Q: What does DFT-r2SCAN give for TiFe6Ga6 (Immm, orthorhombic)?
A: The saturation magnetization is 0.90 T and the spin polarisation at the Fermi level is 37 %.

Q: What does r2SCAN+U+rVV10 give for NaTlMn2I8 (P-3, trigonal)?
A: The saturation magnetization is 0.20 T and the spin polarisation at the Fermi level is 100 %.

Task: estimate the r2SCAN+U+rVV10 result for CsZn2MnI8 (R-3).
Answer: saturation magnetization 0.11 T and spin polarisation at the Fermi level 74 %

Q: What does DFT-r2SCAN give for ScTi2 (P-62m, hexagonal)?
A: The saturation magnetization is 0.003 T and the spin polarisation at the Fermi level is -22 %.

Task: estimate the DFT-r2SCAN result for Sc5Si2Bi (I4/mcm, tetragonal).
Answer: saturation magnetization 0.14 T and spin polarisation at the Fermi level 55 %

Q: What does DFT-r2SCAN give for PuTc2Ge2C (P4/mmm, tetragonal)?
A: The saturation magnetization is 0.68 T and the spin polarisation at the Fermi level is 70 %.

Q: What does DFT-r2SCAN give for FeCoAlB2 (Amm2)?
A: The saturation magnetization is 0.57 T and the spin polarisation at the Fermi level is -53 %.

Task: estimate the DFT-r2SCAN result for Mn3Pd3Pt2 (Cmmm, orthorhombic).
Answer: saturation magnetization 0.41 T and spin polarisation at the Fermi level -16 %

Task: estimate the DFT-r2SCAN result for PaPuP2 (R-3m, rhombohedral).
Answer: saturation magnetization 0.63 T and spin polarisation at the Fermi level -45 %

Q: What does r2SCAN+U give for GdNpO4 (P4/mmm)?
A: The saturation magnetization is 1.36 T.

Q: What does DFT-r2SCAN give for CuCr4SnSe8 (F-43m, cubic)?
A: The saturation magnetization is 0.45 T and the spin polarisation at the Fermi level is 58 %.

Q: What does r2SCAN+rVV10 give for KTlTaBr6 (P-31c, trigonal)?
A: The saturation magnetization is 0.037 T.

Task: estimate the DFT-r2SCAN result for Ti2FeAl (P4/mmm).
Answer: saturation magnetization 0.077 T and spin polarisation at the Fermi level -19 %

Q: What does r2SCAN+rVV10 give for Cs2La2PaSe6 (C2/m, monoclinic)?
A: The saturation magnetization is 0.028 T.

Task: estimate the r2SCAN+U result for Li3V2(HPO4)2(PO4)2 (P1, triclinic).
Answer: saturation magnetization 0.13 T

Task: estimate the r2SCAN+U result for CsCr(AsO4)2 (C2/m, monoclinic).
Answer: saturation magnetization 0.061 T

Q: What does DFT-r2SCAN give for Cs2Cu3ScF12 (C2/m)?
A: The saturation magnetization is 0.083 T and the spin polarisation at the Fermi level is -42 %.

Q: What does DFT-r2SCAN give for HfCoAl (P-62m, hexagonal)?
A: The saturation magnetization is 0.074 T and the spin polarisation at the Fermi level is 0.0 %.

Task: estimate the DFT-r2SCAN result for Sc5Te (Cm, monoclinic).
Answer: saturation magnetization 0.002 T and spin polarisation at the Fermi level 4 %

Q: What does DFT-r2SCAN give for Ba4In2N (I41/amd)?
A: The saturation magnetization is 0.037 T and the spin polarisation at the Fermi level is -66 %.

Q: What does r2SCAN+rVV10 give for Ce4N2Te2Se (C2/m, monoclinic)?
A: The saturation magnetization is 0.20 T and the spin polarisation at the Fermi level is 80 %.

Task: estimate the DFT-r2SCAN result for La2Ni3PtGe4 (P-4m2).
Answer: saturation magnetization 0.059 T and spin polarisation at the Fermi level -12 %

Task: estimate the DFT-r2SCAN result for Sr2ZnNbO6 (C2/m).
Answer: saturation magnetization 0.093 T and spin polarisation at the Fermi level -89 %

Q: What does DFT-r2SCAN give for Ba5Au2Sn (I4/mcm, tetragonal)?
A: The saturation magnetization is 0.010 T and the spin polarisation at the Fermi level is -5 %.